Task: estimate the transition-state theory on r²SCAN-D4//PBE0-D3(BJ) with Lindemann falloff result for the gas-phase reaction Al(N(CH3)2)2(dmap) → Al(CH3N(CH3)CH2CH(CH2)O)(N(CH3)2) + HN(CH3)2 (dmap: 1-dimethylamino-2-propoxide) (remark: the same calculation in ωB97M-V missed its lab check on main-group rates; the saddle lies below the separated products).
Answer: log10 of the rate coefficient in s⁻¹ at 300 °C with N₂ as bath gas at 100 Pa -6.8

Q: What does transition-state theory on optB88-vdW//r²SCAN+rVV10 give for the reaction O-H* + HfCl4 → O-HfCl3* + HCl at a full inhibitor layer of aniline (bound by aniline → C6H6N* + H*; 1.4 per nm²), less one molecule per cell, on amorphous SiO₂ dried to 1.4 free OH per nm², with strained Si atoms exposed (1.45 nm² slab cell, gas phase at 10 Pa) (remark: not checked against measurements; one patch of a glass that a learned potential made; the slab has a lower form; with estimated vibrations)?
A: The log10[k(250 °C)/s⁻¹] for the adsorbed precursor state reacting is 2.4.

Task: estimate the harmonic transition-state theory on rev-vdW-DF2 result for the elementary step CF₃CO* → CF₃* + CO* on Rh(111) at an N precoverage of 4.0 nm⁻² (supercell area of 1.01 nm²) (remark: this method missed its lab check on clean surfaces' barriers).
Answer: log10 of the rate constant of the forward reaction in s⁻¹ at 200 °C -2.0, log10 of the rate constant of the forward reaction in s⁻¹ at 300 °C 0.8, log10 of the rate constant of the forward reaction in s⁻¹ at 400 °C 2.7 and log10(k_rev/s⁻¹) at 300 °C, per site at unit coverages -7.8

Task: estimate the PBEsol on HSE06 geometries result for O on N's site next to interstitial O in beta-Si3N4 in P63/m (charge 0, spin 1/2, on the N site with 3 Si at a mean 1.73 Å, about Cs symmetry, nucleus: N with 3 Si at 1.71 to 1.74 Å, 2.58 Å from the atom with the most spin).
Answer: isotropic ¹⁴N hfcc 0.39 MHz, ¹⁴N dipolar HFCC A_dip (A∥ = A_iso + 2A_dip) 2.97 MHz, ¹⁴N nuclear quadrupole coupling constant -1.81 MHz and atomic spin population (Voronoi partitioning) 0.052 electrons

Q: What does ωB97X-D3(BJ) give for gaseous W(C2H4)(CO)5 (name: pentacarbonyl(ethylene)tungsten)?
A: The vibrational zero-point energy is 2.616 eV.

Task: estimate the RPBE at r²SCAN's lattice result for the vacancy-boron pair (V_Be–B_Be) in alpha-BeO (C1-symmetric defect with net charge +1).
Answer: d_min(B–O) at the defect 1.431 Å

Q: What does transition-state theory on r²SCAN+rVV10 give for (dimethylamino)trimethylsilane adsorbed on hydroxylated rutile SnO2(110), with 4.7 terminal OH and 4.7 bridging OH per nm² (surface cell area 1.29 nm²) (remark: not checked against measurements; a lower, reacted state exists; sensitive to the slab's thickness)?
A: The Arrhenius parameter Ea of molecular desorption at 250 °C is 0.69 eV, the log10 of the attempt frequency for molecular desorption in s⁻¹ at 250 °C is 17.7, the log10 of the rate constant for non-dissociative desorption in s⁻¹ at 150 °C is 9.5, the log10 of the rate constant for non-dissociative desorption in s⁻¹ at 250 °C is 11.1, the log10 of the rate constant for non-dissociative desorption in s⁻¹ at 350 °C is 12.2 and the log10 of the rate constant for non-dissociative desorption in s⁻¹ at 450 °C is 12.9.

Q: What does HSE06-D3(BJ)//r²SCAN+rVV10 give for the reaction SiH4(g) + Cl* → SiH3* + HCl(g) (exchange with a surface group; the two bonds swap partners) at a surface Si atom that is rebonded to a step on stepped Si(001)-2x1:Cl surface, SB steps, rebonded edge structure (4.73 nm² supercell) (remark: not checked against measurements)?
A: The binding energy before reaction (negative if bound) is -0.32 eV, the E(separated products) − E(separated reactants) is 0.46 eV, the product-complex energy relative to the separated reactants (products adsorbed, not yet desorbed) is 0.38 eV and the desorption energy of the gaseous product is 0.07 eV.

Task: estimate the r2SCAN result for interstitial Cl in amorphous Ga-Zn oxide (Ga:Zn = 2:1) (charge -1, as a chloride ion, with Cl bonded to Ga at 2.29 Å, Ga at 2.60 Å) (remark: a learned potential made the glass).
Answer: highest harmonic LVM wavenumber of the defect in a rigid host 257 cm^-1 and atoms-in-molecules (AIM) charge on that chlorine atom -0.64 e

Task: estimate the LAK on r²SCAN geometries result for C2/m β-Ga₂O₃ with 1.67% Sn substitution on the Ga sublattice (6.3×10²⁰ dopants/cm³) (r2SCAN cell dimensions of the dopant-free crystal, periodic neutral dopants on 6-coordinate sites with O ligands, local point group m, spin-orbit effects excluded) (remark: not checked against measurements).
Answer: Fermi energy above the conduction band edge for jellium doping of the pure host to the same electron density 0.820 eV

Task: estimate the HSE06 ΔSCF on r²SCAN+rVV10 geometries result for a Pt atom (bonded to 8 C) of intact adsorbed Pt(MeCp)Me3 on bare amorphous InGaZnO4 (coverage 0.86 per nm²) (remark: its lab check passed, but had no case like this; one small patch, and a learned potential made the glass; its calibration, in a metal, may not carry over; less sure for a transition metal in a compound).
Answer: Pt 4f7/2 BE (vs. E_vac of the adsorbate-free surface, one-point calibration to experiment) 79.74 eV

Task: estimate the RPBE-D3//r²SCAN+rVV10 result for the SiH₄ + bare rutile GeO₂(110) system (non-dissociative adsorption, θ = 0.93 nm⁻²) (remark: not checked against measurements; depends on the slab's thickness; at best metastable, as a reacted form is lower in r2SCAN+rVV10).
Answer: electronic adsorption energy ΔE_ads, exothermic negative -0.36 eV

Q: What does transition-state theory on r²SCAN+rVV10 give for a single Nb adatom on a pseudomorphic Nb bilayer on the W(110) surface (remark: not checked against measurements; functionals disagree on its spin; the added element's arrangement is assumed; only a scale, as the barrier is under 3 kT)?
A: The per-path rate constant for hopping in the lowest-barrier direction at 400 °C is 1.1e+11 s⁻¹.

Q: What does rev-vdW-DF2 give for outward diffusion of F at the Al/Ir-terminated IrAl(110) surface (2.0 F atoms/nm², from its most stable site 2.15 to 4.3 Å deep to that up to 2.15 Å deep) (remark: not checked against measurements)?
A: The overall activation barrier Ea (not ZPE-corrected) is 0.02 eV, the zero-point energy (ZPE) contribution to the activation barrier is -0.01 eV and the pre-exponential factor k0 of the rate coefficient at 300 °C is 5.5e+12 s⁻¹.

Task: estimate the r²SCAN with a full core hole result for an O atom (neighbours Ga at 1.83 Å (which has 4 O), Ga at 1.87 Å (4 O), Ga at 1.92 Å (5 O)) in glassy Ga₂O₃ (defect-free quenched configuration #2, spectral broadening 1 eV, measured ZnO peak used as the energy calibration standard) (remark: such values missed their lab check; a learned potential made the glass).
Answer: O K-edge onset energy (σ = 0.25 Mb) 533.02 eV, absorption-weighted mean photon energy ⟨E⟩ at the O K edge from 528 to 548 eV 539.24 eV, 1st peak energy in O K-XANES (of 4 peaks) 534.9 eV, O K-edge absorption peak energy (2nd of 4 peaks) 536.8 eV, O K-edge absorption peak energy (3rd of 4 peaks) 539.2 eV and location of the 4th of 4 maxima in the O K-edge absorption cross-section 541.4 eV

Task: estimate the a collision-limit estimate on PBE0-D3(BJ) result for the gas-phase reaction TaF4(SMe) → TaF4 + SMe (remark: not checked against measurements).
Answer: log10 of an upper bound on the high-pressure rate constant in s⁻¹ at 200 °C -15.5, log10 of an upper bound on the high-pressure rate constant in s⁻¹ at 300 °C -9.5 and log10 of an upper bound on the high-pressure rate constant in s⁻¹ at 400 °C -5.4

Task: estimate the harmonic transition-state theory on RPBE//rev-vdW-DF2 result for the reaction Al(CH3CH(CH2)CH3)3Cl* → Al(CH3CH(CH2)CH3)2Cl* + CH3CH(CH2)CH3* on Al-terminated θ-CuAl2(001) (remark: only an estimate, as no saddle converged).
Answer: log10 of the rate constant of the forward reaction in s⁻¹ at 200 °C 10.7, log10 of the rate constant of the forward reaction in s⁻¹ at 300 °C 11.2, log10 of the rate constant of the forward reaction in s⁻¹ at 400 °C 11.6 and log10(k_rev/s⁻¹) at 300 °C, per site at unit coverages 6.0

Task: estimate the PBEsol result for polar orthorhombic (Pca21) ZrO2 with Sc on 6.25% of the cation sites and compensating vacancies on 1.56% of the O sites ((111) film at +3% biaxial strain, one quasi-random Zr30Sc2O63 cell, single domain, axis 1 the long one and 3 along the polarization as counted from fluorite) (remark: not checked against measurements; the polar phase is strongly distorted).
Answer: piezoelectric constant e33 -2.23 C m⁻², piezoelectric constant e31 -3.47 C m⁻², piezoelectric constant e32 -3.26 C m⁻², piezoelectric constant e15 -0.34 C m⁻² and piezoelectric constant e24 1.15 C m⁻²

Task: estimate the B2GP-PLYP-D3(BJ)//ωB97X-D3(BJ) result for the EI fragmentation pathway ReCl + e⁻ → Re⁺ + Cl + 2e⁻ (gas phase) (remark: not checked against measurements; includes a large, rough spin-orbit shift; a ground state's spin is unsure).
Answer: thermochemical reaction threshold ΔE(0 K) 11.17 eV

Q: What does ωB97M-V//ωB97X-D3(BJ) give for the gas-phase dissociation AuCl(CO) → AuCl + CO (remark: not checked against measurements)?
A: The bond dissociation energy at 0 K is 2.15 eV.

Task: estimate the ωB97X-D3(BJ) result for gaseous Mo(iPr)Cl5 (name: pentachloro(isopropyl)molybdenum).
Answer: vibrational zero-point energy 2.769 eV

Q: What does rev-vdW-DF2//r²SCAN+rVV10 give for B2H6 adsorbed on amorphous Si₂N₂O functionalized with NH₂ at 1.7/nm², OH at 3.4/nm² and NH at 3.4/nm² (surface cell area 1.18 nm²) (remark: not checked against measurements; one patch of a glass that a learned potential made; the slab has a lower form)?
A: The adsorption energy for molecular (undissociated) adsorption, negative if favorable is -0.35 eV.

Q: What does a collision-limit estimate on r²SCAN-D4//PBE0-D3(BJ) give for the gas-phase reaction Ir(EtCp)(cod) → Ir(cod) + EtCp (cod: 1,5-cyclooctadiene) (remark: not checked against measurements)?
A: The log10 of an upper bound on the high-pressure rate constant in s⁻¹ at 200 °C is -28.0, the log10 of an upper bound on the high-pressure rate constant in s⁻¹ at 300 °C is -19.3 and the log10 of an upper bound on the high-pressure rate constant in s⁻¹ at 400 °C is -13.2.

Q: What does r²SCAN ΔSCF give for an O atom (neighbours Ga at 1.87 Å (which has 4 O), Ga at 1.87 Å (5 O), Ga at 1.99 Å (4 O); 2.54 Å from the defect) at interstitial H (charge -1; as H on metal; nearest metals Ga at 1.6 Å, In at 2.5 Å, Ga at 3.0 Å, Ga at 3.2 Å and Ga at 3.5 Å) in amorphous In-Ga oxide (In:Ga = 1:5) (remark: not checked against measurements; a learned potential made the glass; usually not the lowest form at this charge; without the cell's charged background, about 0.2 eV higher per unit of positive charge)?
A: The EB(O 1s) − ⟨EB(O 1s, defect-free film)⟩ is -0.52 eV.